Computed values

| Crystal | Case | Theory | Remark | Infrared intensity (per cell, field normal to the surface) [km/mol] |
|---|---|---|---|---|
| Q³ α-cristobalite SiO2(101) surface (4.9 SiOH nm⁻²) | band of the O-H stretch of OH bonded to Hf (one mode per cell) at the reacting site after the step O-Hf(OMe)3* + H2O → O-Hf(OH)(OMe)2* + MeOH (earlier: Hf(OMe)4 monomer binds at O-H and loses OMe as MeOH), 1.6 nm² cell | r2SCAN+rVV10 | not checked against measurements; the product may have lower forms | 15 |